Simulation summary

[transition-state theory on optB88-vdW//r2SCAN+rVV10] amorphous SiO2 with 4.1 OH per nm², reaction [C11H19O2]* + RuO4 → [C11H19O2]O2RuO2* at a full inhibitor layer of 2,2,6,6-tetramethyl-3,5-heptanedione (enol) (bound by Hthd + OH* → C11H19O2* + H2O; 1.4 per nm²), less one molecule per cell,, 1.45 nm² cell, gas at 10 Pa (remark: not checked against measurements; an unconfirmed saddle; one patch of a glass that a learned potential made; the slab has a lower form; with estimated vibrations): Arrhenius activation energy of the reaction from the adsorbed state (250 °C) = 0.41 eV, log10 of the rate constant of the reaction from the adsorbed state in s⁻¹ (250 °C) = 7.9, log10 of the forward rate per site in s⁻¹, ignoring the reverse reaction (250 °C) = 1.8